Simulation summary

UTcS3 (Pnma) by r²SCAN → computed band gap E_g 0.00 eV
ScHfRh2 (P4/mmm) by r²SCAN → N(E_F) 0.75 per eV per atom
Li3Pm2TbSe6 (C2/m) by r²SCAN shifted to the HSE06 gap (remark: 4f levels left out) → computed energy difference ΔE (absorption onset minus band gap) 1.05 eV, absorption threshold for vertical transitions at α = 10 μm⁻¹ 3.32 eV, linear absorption coefficient (direct transitions, 589 nm) 0.00 per μm, ideal solar conversion efficiency of a 0.5 micron thick PV cell without phonon-assisted absorption 1.7 %
Cs2Li2TiSe4 (C222) by r²SCAN+rVV10 → shear modulus 13.0 GPa, modulus of elasticity 32.1 GPa, Poisson ratio (ν) 0.23, calculated density 3.99 g/cm^3, bulk modulus 20.0 GPa, A_U 0.19
SrPd2In (Pmma) by r²SCAN → ⟨q_Bader⟩(Sr) 1.36 e, ⟨q_Bader⟩(Pd) -0.61 e, ⟨q_Bader⟩(In) -0.15 e
NbIr2Te6 (C2/m) by r²SCAN+rVV10 → optical reflectivity R at 450 nm 45 %, optical reflectivity R at 550 nm 44 %, optical reflectivity R at 633 nm 45 %, optical reflectivity R at 650 nm 45 %
Rb2NaEuCl6 (Fm-3m) by r²SCAN+rVV10 → d_NN(Eu–Cl) 2.65 Å, d_NN(Na–Cl) 2.66 Å, d_NN(Rb–Cl) 3.76 Å
CrFe3Pd6 (P2_1/m) by r²SCAN → V_zz at the Cr nucleus 0.88 ×10²¹ V/m², quadrupole asymmetry parameter for chromium 0.28, Cr quadrupolar coupling magnitude 3.18 MHz, highest zero-field quadrupole resonance frequency of the Cr nuclei 1.61 MHz
RbCeSn2Cl8 (C2/m) by r²SCAN+U → absolute difference between majority- and minority-spin VBM energies 0.76 eV, width of the fully spin-polarized energy window above the CBM 0.78 eV
Ba3PbTa2O9 (P-3m1) by r²SCAN shifted to the HSE06 gap → refractive index extrapolated to infinite wavelength 2.11, high-frequency relative permittivity 4.46, real refractive index (589 nm) 2.17, optical anisotropy Δn in the long-wavelength limit 0.027, birefringence at 589 nm 0.033, Abbe value 25
SrIrPdGe2 (P4/nmm) by r²SCAN → computed band gap E_g 0.00 eV
YAgS2 (P-42_1m) by r²SCAN → hydrostatic pressure coefficient of the energy gap -8.4 meV/GPa, computed bandgap volume deformation potential α_V 0.59 eV, computed volume deformation potential of the minimum direct band gap 0.59 eV, bulk modulus 70.6 GPa
CaLa2RuO6 (P21/c) by r²SCAN → electron effective mass m_n* (density of states) 5.6 mₑ, conduction band effective density of states N_c at 300 K 3.4e+20 cm^-3, gap to the next-higher conduction band in the same spin channel 0.00 eV, E_CBM(opposite spin) − E_CBM 1.72 eV, hole effective mass m_h* 5.8 mₑ, m_h* (DOS) 6.5 mₑ
SrRh2P2 (I4/mmm) by r²SCAN → unscreened Drude plasma frequency ħω_p 4.32 eV, minimum principal-axis bare plasma energy ħω_p,min 3.98 eV, lowest plasmon excitation energy 17.27 eV, solar-weighted absorptance of an optically thick sample 50 %, luminous transmittance T_lum for a 10 nm thin film 41 %, hyperbolic spectral bandwidth Δ(ħω) 0.00 eV
Pt5GaAs (P4/mmm) by HSE06 → computed E_g^SOC 0.00 eV
BaAg2GeF8 (P2/m) by r²SCAN → ⟨q_Bader⟩(Ag) 0.80 e, ⟨q_Bader⟩(Ba) 1.73 e, ⟨q_Bader⟩(Ge) 2.79 e, ⟨q_Bader⟩(F) -0.77 e
C24H32N6O2S4 (P-1) by r²SCAN+rVV10 shifted to the HSE06 gap → computed energy difference ΔE (absorption onset minus band gap) 0.01 eV, absorption threshold for vertical transitions at α = 10 μm⁻¹ 2.73 eV, linear absorption coefficient (direct transitions, 589 nm) 0.00 per μm, ideal solar conversion efficiency of a 0.5 micron thick PV cell without phonon-assisted absorption 7.8 %
MnHfF6 (R-3) by r²SCAN+U → hydrostatic pressure coefficient of the energy gap -11.6 meV/GPa, computed bandgap volume deformation potential α_V 0.06 eV, computed volume deformation potential of the minimum direct band gap -0.30 eV, d ln M/d ln V 0.00, bulk modulus 5.3 GPa
Pt2VSe3 (P2_1/m) by r²SCAN+rVV10 → ⟨q_Bader⟩(Pt) -0.26 e, ⟨q_Bader⟩(V) 1.38 e, ⟨q_Bader⟩(Se) -0.29 e
hexagonal Ni2In by r²SCAN → imaginary part of the interband dielectric function at 0.5 eV 100, imaginary part of the interband dielectric function at 0.75 eV 57, imaginary part of the interband dielectric function at 1 eV 33, imaginary part of the interband dielectric function at 1.25 eV 22, imaginary part of the interband dielectric function at 1.5 eV 15, imaginary part of the interband dielectric function at 2 eV 10
BaCuScSe3 (Cmcm) by r²SCAN → C44 19.9 GPa, C55 32.1 GPa, C66 41.9 GPa
In3Ga12Sn (P4/mmm) by r²SCAN → perceptual lightness L* 96, CIELAB a* (+ red, − green) 0.00, yellowness (b*) 0.00, CIELAB chroma 0.00
Rb2CeNi3S6 (Fmmm) by r²SCAN → 4p-projected electron count per Rb site in the occupied bands 6.0, barycentre of the filled part of the Rb 4p band referenced to the valence band edge E_v -10.81 eV, 5d-projected electron count per Ce site in the occupied bands 2.2, 4f-projected electron count per Ce site in the occupied bands 1.0, barycentre of the filled part of the Ce 4f band referenced to the valence band edge E_v -0.92 eV, 3d-projected electron count per Ni site in the occupied bands 8.7
Sr3Zn2Ge2 (C2/m) by r²SCAN → imaginary part of the interband dielectric function at 3 eV 9.9, imaginary part of the interband dielectric function at 5 eV 5.6
BiCrSe2 (R-3m) by r²SCAN+rVV10 → V_zz at the Bi nucleus 57.2 ×10²¹ V/m², quadrupole asymmetry parameter for bismuth 0.00, Bi quadrupolar coupling magnitude 583 MHz, highest zero-field quadrupole resonance frequency of the Bi nuclei 97.2 MHz, V_zz at the Cr nucleus 1.10 ×10²¹ V/m², quadrupole asymmetry parameter for chromium 0.00
MnRhPuO6 (C2/c) by r²SCAN+U → enthalpy of formation -2.03 eV atom⁻¹
Na3Y2InO6 (C2/m) by r²SCAN+SOC → hole-band spin splitting 0.00 meV, k-linear spin-splitting coefficient of the valence band 0.00 eV Å, spin splitting Δ_CB 0.00 meV, SOC-induced spin-splitting parameter α (conduction band) 0.00 eV Å
La(OH)2F (P2_1/m) by r²SCAN → average QTAIM atomic volume of La 17.3 Å3, average QTAIM atomic volume of O 14.8 Å3, average QTAIM atomic volume of H 3.6 Å3, average QTAIM atomic volume of F 14.6 Å3
Mg4Pt2In5 (P2/m) by r²SCAN → enthalpy of formation -0.41 eV atom⁻¹
Y5Nb2O12 (C2/m) by r²SCAN → m_e* 2.50 mₑ
ZrMnIn5 (P4/mmm) by r²SCAN → average QTAIM atomic volume of Zr 18.0 Å3, average QTAIM atomic volume of Mn 14.4 Å3, average QTAIM atomic volume of In 24.6 Å3
Rb2PbCoO4 (I-4) by r²SCAN+U → electron effective mass m_n* (density of states) 0.22 mₑ, conduction band effective density of states N_c at 300 K 2.6e+18 cm^-3, gap to the next-higher conduction band in the same spin channel 4.54 eV, E_CBM(opposite spin) − E_CBM 0.16 eV, hole effective mass m_h* 2.3 mₑ, m_h* (DOS) 4.6 mₑ